wurtzite AlN (P63mc), B on Al's site next to Sc on Al's site, charge -1, spin 1/2, about C1 symmetry, nucleus: Sc with 5 N at 2.08 to 2.86 Å, part of the defect and with the most spin by DFT-HSE06 (remark: transition-metal guests' couplings missed their lab check; the orbital term is left out, and may be large) → A(⁴⁵Sc) principal value of smallest magnitude 3.81 MHz, principal ⁴⁵Sc hyperfine coupling constant (second largest in magnitude) 23.7 MHz, principal ⁴⁵Sc hyperfine coupling constant (largest in magnitude) 74.5 MHz, ⁴⁵Sc hyperfine A_iso (core-polarization term) -49.5 MHz
CH2CH2OH(ads) on I-precovered Mo(110) with an I areal density of 5.3 × 10^14 cm⁻², slab area 1.12 × 10⁻¹⁴ cm² per cell by rev-vdW-DF2 → minimum adsorbate–surface C–Mo distance 2.34 angstrom, minimum adsorbate–surface H–Mo distance 2.04 angstrom, minimum adsorbate–surface O–Mo distance 2.25 angstrom, maximum C-H bond length within the adsorbate 1.14 angstrom, length of the C–C bond in the adsorbed state 1.52 angstrom, r(C–O) within the adsorbate 1.47 angstrom
bixbyite In2O3 (Ia-3), N_O center, spin-1/2 center with charge +2 and roughly C1 symmetry by DFT-HSE06 → net spin magnetization summed over all In sites 0.01 electrons, net spin magnetization summed over all N sites 0.65 electrons, net spin magnetization summed over all O sites 0.35 electrons
V_N carrying 2 extra H atoms near the Al2O3/GaN(0001) heterointerface, at a depth of 0.9 Å in GaN, measured from interface 2 between its N face (000-1) and Al2O3 by DFT-HSE06 (remark: one site in one model; includes a wider rearrangement of the stack; the defect moves or rebonds away from this site; an unsure charge correction; not checked against measurements) → E_bind(2 H) referenced to free atoms, positive for binding, q = +3 for both initial and final states 5.54 eV
an O vacancy near the interface of HfO2 on Ga-terminated GaAs(001), 3.5 Å into the amorphous HfO2 from interface 2, the lower cation-terminated (001) face of GaAs against HfO2, at a site bonded to 2 Hf by HISS (remark: one site in one model; one charge is only metastable; the same calculation in HSE06 missed its lab check) → (+1/0) charge transition level above the VBM of GaAs 2.19 eV
atomic F adsorbed on Si-terminated MnP-type RhSi(011) (axes b < a < c) precovered with 10.1 F per nm², slab area 1.58 × 10⁻¹⁴ cm² per cell by rev-vdW-DF2 (remark: this method missed its lab check on clean surfaces; the surface itself rearranges; the layer has a lower arrangement that the search missed; may include a further rebuilding of the surface) → chemisorption or physisorption energy (negative if bound) -4.93 eV
OH-terminated amorphous SiO2 (4.1 OH nm⁻²), band of the O-H stretch of OH bonded to Si (2 modes per cell) at the reacting site after the step O-H* + O-Ru(C5H5)* → (O)2Ru* + CpH (earlier: RuCp2 binds at O-H and loses Cp as CpH), computational cell 1.5 nm² in area by r2SCAN+rVV10 (remark: such values missed their lab check in r2SCAN+rVV10; one small patch, and a learned potential made the glass; the product may have lower forms) → intensity-weighted average harmonic wavenumber 3843 1/cm, Morse-corrected vibrational frequency 3659 1/cm, harmonic wavenumber after deuteration (H → D) 2799 1/cm
bond scission step Al(CH3)2Cl* → Al(CH3)2* + Cl* on the Al/Sc-terminated (111) facet of Al3Sc at an initial coverage of 5.2 I* per nm², slab area 1.16 × 10⁻¹⁴ cm² per cell by harmonic transition-state theory on optB88-vdW//rev-vdW-DF2 (remark: the same calculation in rev-vdW-DF2 missed its lab check on clean surfaces' barriers; the layer rearranges into a higher form than its reference, and a lower one may exist; the saddle has no imaginary mode on a rigid slab; may be too fast, as any rise to the separated fragments isn't counted) → log10(k1/s⁻¹), forward step, T = 200 °C 8.0, log10(k1/s⁻¹), forward step, T = 300 °C 8.8, log10(k1/s⁻¹), forward step, T = 400 °C 9.3